LaLuO3 (space group P3m1, No. 156), +2% uniaxial strain along [0001], other dimensions held | DFT (PBEsol) | wavenumber of the lowest-lying optical phonon at the Brillouin zone centre (negative if imaginary): 95.23 cm^-1 | average electronic part of the relative permittivity: 4.739 | orientationally averaged refractive index in the long-wavelength limit: 2.177 | optical birefringence (extraordinary minus ordinary): -0.040
AlBNP (space group P3m1, No. 156), -3% biaxial strain in the (0001) plane, other dimensions held | DFT (PBE) | wavenumber of the lowest-lying optical phonon at the Brillouin zone centre (negative if imaginary): 183.1 cm^-1 | average electronic part of the relative permittivity: 7.412 | orientationally averaged refractive index in the long-wavelength limit: 2.723
C15 LaNi2 (space group Fd-3m) | PET-OMAD-S (machine-learned potential) | wavenumber of the lowest-lying optical phonon at the Brillouin zone centre (negative if imaginary): 97.42 cm^-1
O4SiSn (space group Cmmm, No. 65), +1.8% shear strain between [100] and [001] | rigid-ion Morse (force field) | wavenumber of the lowest-lying optical phonon at the Brillouin zone centre (negative if imaginary): -217.8 cm^-1
As2Ga3P (space group P3m1, No. 156) | PET-MAD-S 1.6 (machine-learned potential) | wavenumber of the lowest-lying optical phonon at the Brillouin zone centre (negative if imaginary): 58.40 cm^-1
InTe (space group P-6m2) | DFT (LDA) | wavenumber of the lowest-lying optical phonon at the Brillouin zone centre (negative if imaginary): 21.11 cm^-1
AgNbS3 (space group R3c) | MACE-MPA-0+D3(BJ) (machine-learned potential) | wavenumber of the lowest-lying optical phonon at the Brillouin zone centre (negative if imaginary): -40.33 cm^-1
FHfN (space group F-43m, No. 216) | DFT (PBE) | wavenumber of the lowest-lying optical phonon at the Brillouin zone centre (negative if imaginary): 265.0 cm^-1
Hf2WC3 (space group I4/mmm) | PET-OMat-S (machine-learned potential) | wavenumber of the lowest-lying optical phonon at the Brillouin zone centre (negative if imaginary): 104.6 cm^-1
GaAlP2 (space group R3m) | DFT (PBE) | wavenumber of the lowest-lying optical phonon at the Brillouin zone centre (negative if imaginary): 93.83 cm^-1
AlInGa4As6 (space group Cm), +3.6% biaxial strain in the (001) plane | DFT (PBEsol) | wavenumber of the lowest-lying optical phonon at the Brillouin zone centre (negative if imaginary): 55.01 cm^-1
HfZr3N4 (space group P4/mmm) | SevenNet-l3i5 (machine-learned potential) | wavenumber of the lowest-lying optical phonon at the Brillouin zone centre (negative if imaginary): 99.64 cm^-1
HgTe (space group P3221), +2% biaxial strain in the (0001) plane | DFT (PBEsol) | wavenumber of the lowest-lying optical phonon at the Brillouin zone centre (negative if imaginary): 25.44 cm^-1
Ge3Si (space group P3m1, No. 156), +1.8% shear strain between [1-100] and [0001] | DFT (PBE) | wavenumber of the lowest-lying optical phonon at the Brillouin zone centre (negative if imaginary): 62.52 cm^-1
CuGaSeTe (space group P4/mmm, No. 123) | DFT (PBE) (remark: doubtful) | wavenumber of the lowest-lying optical phonon at the Brillouin zone centre (negative if imaginary): -32.83 cm^-1
rock-salt SrTe, -0.8% biaxial strain in the (001) plane | DFT (LDA) | wavenumber of the lowest-lying optical phonon at the Brillouin zone centre (negative if imaginary): 122.2 cm^-1